Simulation summary

With r²SCAN+D3(BJ)-ATM, we obtain for Bi substituting for Nb in Ca5NbN4F2 in Amm2 (1 in 4) (remark: doubtful: the cells may differ in a second way, such as a distortion that only some of them made, so their differences needn't come from the stated change) a density of states within about 0.4 eV of the Fermi energy of 0.134 states/eV per atom.
With rev-vdW-DF2, we obtain for monoclinic Hf3TiC2N2 in C2/m a density of states within about 0.4 eV of the Fermi energy of 0.266 states/eV per atom.
With r²SCAN0, we obtain for triclinic BiSb2GaTe6 in P1 a theoretical largest gap near EF of 1.359 eV and a theoretical energy gap between occupied and unoccupied states of 1.359 eV.
With PBEsol+D3(BJ), we obtain for Ge_As (site 2 of 3) in monoclinic In5PAs3Sb in C2 (1 in every 9 substituted) (remark: doubtful: it includes the strain energy of another functional's geometry) an energy of substitution of 1.09 eV.
Calculations on monoclinic TaOI2 in C2/m with HSE06+D3 (remark: doubtful) yield a directional harmonic mean hole mass ⟨1/mh*⟩⁻¹ of 1.261 m₀.
With PET-OMat-S (machine-learned potential), we obtain for Li_Ag (10-fold site) in monoclinic Ag3Te2 in P2 (1 in every 18 substituted) an energy of substitution of -1.25 eV.
With DFT-PBEsol, we obtain for V_Y^× in orthorhombic YHfNi2Al4 in Amm2 (calculated in a cell of 32 atoms) a density of states within about 0.4 eV of the Fermi energy of 0.471 states/eV per atom.
With DFT-PBEsol, we obtain for Cd substituting for Pd (site 1 of 2) in D022 NbPd3 in I4/mmm (1 in 27) a density of states within about 0.4 eV of the Fermi energy of 0.511 states/eV per atom.
Calculations on Zr substituting for Mg in akimotoite (MgSiO3) in R-3 (1 in 8) with DFT-r2SCAN (remark: doubtful) yield a max. atomic spin moment ms of 0.940 Bohr magnetons.
Calculations on orthorhombic Ba3OsRu2Rh3P6 in F222 with HSEsol yield a density of states within about 0.4 eV of the Fermi energy of 0.290 states/eV per atom and a ΔH_mix relative to BaRuRhP2 (I-4m2) and BaOsRhP2 (I-4m2) of -1.876 meV atom⁻¹.
Calculations on the (010) surface of orthorhombic Ta2Au in Fmmm (slab thickness = 10.6 Å) with HSEsol yield a density of states within about 0.2 eV of the Fermi energy of 0.682 states/eV per atom.
With DFT-HSE06, we obtain for the (11-20) surface of hexagonal La2GaAl2Ge in P-6m2 (slab thickness = 8.6 Å) a theoretical band gap Eg of 0.00 eV.